AgK2Se4V (Fddd)
functional: HSE06
calculated band gap Eg: 1.9 eV